Computed values

Task: estimate the r2SCAN ΔSCF result for a nearest-neighbor H_{i}–C_{Si} pair in α-quartz SiO2 in P3221, trigonal (charge +1, atom: C with 3 O at 1.28 to 1.29 Å, part of the defect) (remark: such values missed their lab check; less sure, as charge may have moved towards the hole).
Answer: C 1s XPS chemical shift vs. C on the Si site (q = 0) 1.11 eV and final-state contribution to the C 1s core-level shift relative to C on the Si site in charge state 0 -0.12 eV